C_O defect near the interface between amorphous Al2O3 and the amorphous In3GaZn2O8 beneath it, depth in a-Al2O3 = 0.3 Å, relative to interface 1 by DFT-HSE06 (remark: one site in one model; shallow levels aren't counted; includes a wider rearrangement of the stack) → stable defect charge from VBM to CBM of amorphous In3GaZn2O8 6 e